[optB88-vdW//rev-vdW-DF2] CH₃C(CH₂)CH₃* → CH₃C(CH₂)CH₂* + H*, Al/Cu-terminated θ-CuAl₂(101) (remark: the same calculation in rev-vdW-DF2 missed its lab check): activation barrier from the adsorbed reactant = 0.66 eV, energy of the transition state relative to the gas-phase reactant = 0.14 eV
[LAK with a full core hole on r²SCAN geometries] In-Ga-O in the amorphous phase (In:Ga at. ratio 1:5), O atom (neighbours Ga at 1.80 Å (which has 4 O), Ga at 1.82 Å (3 O); 2.64 Å from the defect) at an O vacancy (charge 0; the missing O was bonded to 1 In and 2 Ga; nearest metals Ga at 1.3 Å, Ga at 1.8 Å, In at 2.4 Å, Ga at 3.3 Å and Ga at 3.6 Å), broadening of 1 eV, energy axis shifted so the ZnO peak matches experiment (remark: such values missed their lab check; a learned potential made the glass): onset of the O K-edge absorption (where the cross-section reaches 0.25 Mb) = 531.44 eV, centroid of the O K-edge absorption (over 528 to 548 eV) = 538.91 eV, peak energy of the O K-edge absorption (1st of 4 peaks) = 533.0 eV, peak energy of the O K-edge absorption (2nd of 4 peaks) = 535.5 eV, peak energy of the O K-edge absorption (3rd of 4 peaks) = 538.5 eV, peak energy of the O K-edge absorption (4th of 4 peaks) = 544.6 eV
[RPBE//rev-vdW-DF2] reaction Hf(MeCp)2(CH3)* → Hf(MeCp)2* + CH3* on Si-terminated HfSi(210) (axes b < c < a): activation barrier from the adsorbed reactant = 0.97 eV
[r²SCAN molecular dynamics] monolayer of WS2, one impact of a neutral 25 eV Ar atom, incident along the normal, on a line that passes 1.08 Å from S at the top and 1.12 Å from W 1.6 Å below the top, slab at 0 K, depths below the host's highest atom, negative above it (remark: one trajectory, not a mean): gain in potential energy (at 681.5 fs) = 7.00 eV
[RPBE] grain boundary diffusion of Ta along the Σ3(111)[11̄0] symmetric tilt boundary of fcc Rh (remark: the same calculation in r2SCAN missed its lab check): migration barrier of the pair of substitutional Ta and a vacancy on Rh sites (along [1-10]) = 1.75 eV, migration barrier of the pair of substitutional Ta and a vacancy on Rh sites (along [11-2]) = 1.75 eV
[rev-vdW-DF2] clean Ta(110), ordered monolayer of the sulfonic acid C6H6O3S (R-SO3H → RSO3* + ½ H2, R = phenyl), molecules packed at 5.21 per nm², 2 to a cell (remark: a packing with broken molecules is lower, so the layer may not last): mean number of bonds to the surface = 3 per molecule, mean bond length from the molecule's O to the surface's Ta = 2.31 Å
[DFT (PBEsol)] tetragonal (P42/nmc) Hf0.5Zr0.5O2 with Al on 12.5% of the cation sites and Mo on 6.25% of the cation sites, stress-free, one quasi-random Hf13Zr13Al4Mo2O64 cell (remark: not checked against measurements; the tetragonal cell is distorted, and is tetragonal only on average): mean optical permittivity = 5.31
[r²SCAN with HSE06 band edges] Si2CN4 in Aea2, Cd on Si's site, with chemical potentials relative to the elements of -0.08 eV for Cd and -2.98 eV for Si (remark: the host itself is unstable; the chemical potentials are unsure; not converged with the cell's size; not checked against measurements): formation energy with Fermi level at valence band top (charge -2) = 8.02 eV, formation energy with Fermi level in mid gap = 2.25 eV
[r²SCAN on HSE06 geometries] monoclinic gallium oxide, substitutional arsenic impurity at the gallium site, charge +1, spin 1/2, on the Ga site with 4 O at a mean 1.84 Å, about Cs symmetry, nucleus: O with 1 As at 1.77 Å and 2 Ga at 1.90 to 2.11 Å, 1.77 Å from the atom with the most spin, mean of 2 alike (remark: this charge is never the stable one; in a test radical the isotropic part was over 25% off the all-electron value): isotropic ¹⁷O hyperfine coupling a = -54.2 MHz, axial ¹⁷O hyperfine coupling b (A∥ = a + 2b) = -9.41 MHz
[r2SCAN meta-GGA] wurtzite AlN in P63mc, Sc on Al's site next to Si on Al's site, in its lowest form at each charge (remark: not checked against measurements): relaxation volume (charge +1, Fermi level at the valence band top) = 3.6 Å³, relaxation volume (charge +1, Fermi level at the conduction band bottom) = 10.4 Å³, slope of the formation energy with tensile biaxial strain in the (001) plane (charge +1, Fermi level at the valence band top) = -20 meV/%, slope of the formation energy with tensile strain under uniaxial stress along [100] (charge +1, Fermi level at the valence band top, minimum over orientations) = -23 meV/%, slope of the formation energy with tensile strain under uniaxial stress along [100] (charge +1, Fermi level at the valence band top, maximum over orientations) = 2 meV/%
[PBE0-D3(BJ) on r²SCAN+rVV10 geometries] a-SiC:H (42 at.% H, Si₄₀C₄₄H₆₀), reaction Si-C + CH3OH → Si-OCH3 + H-C of one molecule with one Si-C bond, minimum encountered when sampling such bonds (remark: barely checked against measurements; the glass is a bond-switching model; probably about 0.2 eV too low, to judge by coupled cluster on molecules; the attacked bond doesn't fully break): transition-state energy (relative to the free gas and the empty glass) = 1.18 eV
[r²SCAN+rVV10] a single Ti adatom at a B step (with a triangular microfacet) of Pt(111) (remark: this method missed its lab check on barriers; the adatom is metastable, as it's lower once it enters or rearranges the surface; the slab's magnetism may be an artefact): hopping barrier on the upper terrace = 0.221 eV, hopping barrier along the step's foot = 0.419 eV, barrier for descending the step by a hop, from its upper edge = 0.823 eV, Ehrlich-Schwoebel barrier by a hop (descent saddle less terrace saddle) = 0.745 eV, barrier for descending the step by exchange, from its upper edge = 0.056 eV, Ehrlich-Schwoebel barrier by exchange (descent saddle less terrace saddle) = -0.022 eV
[DFT (PBEsol)] O diffusion along the Σ13 (431)[-111] symmetric tilt grain boundary in fcc Cu (remark: the same calculation in r2SCAN missed its lab check): segregation energy from its most stable site in bulk Cu (negative if bound) = -1.24 eV
[r2SCAN meta-GGA] In-Ga-O in the amorphous phase (In:Ga at. ratio 1:1), In atom (bonded to 5 O; 3.79 Å from the defect) at an O vacancy holding one H (charge +1; as H on metal; the missing O was bonded to 1 In and 2 Ga; nearest metals Ga at 1.9 Å, Ga at 1.9 Å, In at 2.4 Å, In at 3.4 Å and Ga at 3.5 Å) (remark: such values missed their lab check, which had only other elements; a learned potential made the glass): quadrupole coupling C_Q of ¹¹⁵In = 103 MHz, field-gradient asymmetry η = 0.54
[ωB97M-V//r²SCAN+rVV10] non-crystalline ZrF₄, reaction Zr* + 4 F* + Zn(C2H5)2(g) → Zr vacancy + ZrF3(C2H5)(g) + ZnF(C2H5)(g) at a top Zr atom (originally bonded to 6 F), surface area of 1.39 nm² per cell (remark: r2SCAN+rVV10 missed its lab check on which materials etch; one site of one small amorphous model): overall reaction energy per atom removed = 4.12 eV
[PBEsol on HSE06 geometries] tetragonal germanium dioxide, substitutional manganese impurity at the germanium site, charge 0, spin 3/2, about D2h symmetry, nucleus: Ge with 6 O at 1.87 to 1.91 Å, 3.43 Å from the atom with the most spin, mean of 4 alike: quadrupole coupling eQVzz/h of ⁷³Ge = 16.0 MHz, net spin on the atom (in its Voronoi cell) = 0.002 electrons
[LAK on r²SCAN geometries] amorphous multicomponent oxide with In, Ga and Zn cations in a mole ratio of 1:4:1, O atom (bonded to 1 In, 1 Ga and 1 Zn at 1.82 to 2.12 Å), melt-quench model no. 6, without defects (remark: such values missed their lab check; a learned potential made the glass; the sign means little, as η is near 1): quadrupole coupling C_Q of ¹⁷O = -4.14 MHz
[HSE06-D3//r²SCAN+rVV10] adsorption structure of SiH₃(NiPr₂) on bare, non-hydroxylated β-Si₃N₄(0001), coverage 0.67 per nm², reacted: split into SiC6H14N (on N and Si), H (on Si) and 2 × H (on N), 1 Si-H and 2 C-H bonds opened (remark: not checked against measurements; the surface is metastable, as it has a lower form; other products may be lower): reactive adsorption energy from the gas (negative if exothermic) = -7.95 eV
[HSE06 hybrid DFT] an In dangling bond (backed by two As and one O) near the interface of Al2O3 on In-terminated InAs(001), 0.7 Å into the InAs from interface 2, the lower cation-terminated (001) face of InAs against Al2O3, total charge 0, reaction: among the atoms of In• + HF, a step that breaks In-As and F-H and forms In-O, In-H and Al-F (remark: one path at one site in one model; a more direct path may be much lower; not checked against measurements): energy of the transition state relative to the neutral dangling bond alone and HF in the gas = 1.24 eV
[rev-vdW-DF2] adsorbate layer of Al(CH₃) on NiAl(100) with Al termination, in-plane cell area 1.0 nm² (remark: not checked against measurements; at best metastable in rev-vdW-DF2; a forced packing, past saturation): mean formation energy per adsorbate (11.0 per nm², against Al(s), CH4(g) and H2(g)) = 0.49 eV
[HSE06 hybrid DFT] a Ge dangling bond (backed by two Si and one Ge) with N in place of the Ge near the interface of SiO2 on relaxed Si0.5Ge0.5(001), 0.9 Å into the Si0.5Ge0.5 from interface 1 (remark: one site in one model; this method missed its lab check): isotropic Ge-73 hyperfine coupling of the atom with the most spin (charge state -1) = -268.3 MHz
[r²SCAN ΔSCF on r²SCAN+rVV10 geometries] α-quartz SiO₂(101̄0) bearing 7.6 vicinal Si-OH per nm², Al atom (bonded to 2 C and Cl, and to O of the surface) of intact adsorbed AlMe2Cl, 0.76 nm⁻² coverage (remark: not checked against measurements): core-level Al 2p3/2 binding-energy shift (relative to Al bonded to 2 C and Cl in gaseous AlMe2Cl) = -1.40 eV, initial-state part of the Al 2p3/2 shift (relative to Al bonded to 2 C and Cl in gaseous AlMe2Cl) = -0.56 eV, final-state (screening) part of the Al 2p3/2 shift (relative to Al bonded to 2 C and Cl in gaseous AlMe2Cl) = -0.84 eV
[r²SCAN+rVV10] clean GaAs(110), reaction AsH3(g) → AsH2* + H* (dissociative adsorption; AsH2 goes to the Ga atom and H to the Bi atom) at two bonded surface atoms (bare Ga and bare Bi), 1.35 nm² cell: Bader charge of the reacting Bi atom at the transition state = -0.05 e, Bader charge of the reacting Ga atom at the transition state = 0.67 e, Bader charge of the reacting As atom at the transition state = 0.40 e, Bader charge of the reacting H atom at the transition state = -0.24 e
[r²SCAN+rVV10] wurtzite Al₀.₆₇Sc₀.₃₃N(0001) film sandwiched between Ti-terminated TiN(111) electrodes under short-circuit conditions, 8 cation planes thick, ordered alloy with zigzag chains of the rarer cation, rock-salt TiN strained to fit the film, abrupt single-domain model, with Nb in place of the metal of the electrode's first plane at its top interface, polarized away from the top interface, planes counted from the interface that the polarization points away from (remark: not checked against measurements; the electrode is strained by up to 5.6%): density of states at the Fermi level in cation plane 7 = 0.0083 per eV per cation, density of states at the Fermi level in cation plane 8 = 0.034 per eV per cation
[LAK ΔSCF on r²SCAN geometries] amorphous multicomponent oxide with In, Ga and Zn cations in a mole ratio of 1:1:2, O atom (neighbours Zn at 1.91 Å (which has 4 O), Zn at 1.96 Å (5 O), Zn at 2.03 Å (4 O), Zn at 2.05 Å (4 O); 2.58 Å from the defect) at interstitial H (charge -1; as H on metal; nearest metals Zn at 1.8 Å, Zn at 1.8 Å, Zn at 2.5 Å, Zn at 2.7 Å and In at 3.0 Å) (remark: not checked against measurements; a learned potential made the glass; usually not the lowest form at this charge; without the cell's charged background, about 0.2 eV higher per unit of positive charge): core-level O 1s binding-energy shift (relative to its element's mean in the defect-free film) = -0.35 eV
[PBEsol ΔSCF on r²SCAN+rVV10 geometries] aminated monoclinic HfO₂(001) with 3.8 × 10¹⁴ cm⁻² bridging NH₂ and 3.8 × 10¹⁴ cm⁻² bridging OH, Co atom (in C7H5CoO2; bonded to 7 C) of reacted CoCp(CO)2 (turned into C7H7CoNO2 (with NH2 from the slab, on Hf)), 0.95 nm⁻² coverage (remark: its lab check passed, but had no case like this; the surface is metastable, as it has a lower form; its calibration, in a metal, may not carry over; other products may be lower; less sure for a transition metal in a compound): core-level Co 2p3/2 binding energy (from the vacuum level of the adsorbate-free surface, calibrated to one measured line) = 784.03 eV
[r²SCAN+rVV10//rev-vdW-DF2] Rh(C₂H₄)(ads) on (Al,Rh)-terminated RhAl(110) with preadsorbed Al (11.9 nm⁻²), in-plane cell area 1.01 nm² (remark: the same calculation in rev-vdW-DF2 missed its lab check on clean surfaces): formation energy (against Rh(s), CH4(g) and H2(g)) = -0.06 eV, change in adsorption energy from the clean surface (positive if weaker) = -2.17 eV
[TASK] substitutional gallium (Ga_Hf) near the interface in an amorphous HfO₂-on-InGaZn₄O₇ stack, both layers amorphous, at a depth of 2.1 Å in amorphous HfO₂ from interface 2, 8-fold coordinated by O (remark: one site in one model; shallow levels aren't counted): stable charge with the Fermi level at the VBM of amorphous InGaZn4O7 = 2 e, stable charge with the Fermi level at the CBM of amorphous InGaZn4O7 = -1 e
[DFT (PBEsol)] Ti₆₀W₁₅N₂₅ (amorphous), generated by melt quenching (remark: a learned potential made the glass): density of states at the Fermi level = 0.78 states/(eV atom)
[PBEsol ΔSCF on HSE06 geometries] Al2O3 on Al0.25Ga0.75N(0001), O atom (bonded to 2 Al at 1.82 to 1.83 Å and 1 Ga at 1.95 Å; 2.5 Å from the defect's centre; 1.0 Å into the amorphous Al2O3 from the interface at the Ga face (0001) of Al0.25Ga0.75N) at an O vacancy (charge +1; spin moment 1 μB; 3.0 Å into the amorphous Al2O3 from the interface at the Ga face (0001) of Al0.25Ga0.75N) in a stack (remark: atoms' shifts narrowly missed their lab check; one small model of the interface; the glass has partly ordered; the mean of any spin-split line): core-level O 1s binding-energy shift (relative to the mean line inside the amorphous Al2O3 without the defect) = -0.12 eV
[HSE06 on r²SCAN geometries] amorphous multicomponent oxide with In, Ga and Zn cations in a mole ratio of 5:1:3, O atom (bonded to 1 Ga and 3 Zn; 2.76 Å from the defect) at an O vacancy (charge 0; the missing O was bonded to 1 In, 1 Ga and 1 Zn; nearest metals Ga at 1.4 Å, Zn at 1.6 Å, In at 2.1 Å, Zn at 3.3 Å and Zn at 3.4 Å) (remark: such values missed their lab check; a learned potential made the glass): quadrupole coupling C_Q of ¹⁷O = -3.51 MHz
[B2GP-PLYP-D3(BJ)//ωB97X-D3(BJ)] Sb(NCO)₂⁺ + NCO⁻ channel in the electron-impact ion-pair dissociation of gas-phase Sb(NCO)₃ (remark: not checked against measurements): thermochemical threshold energy at 0 K = 7.85 eV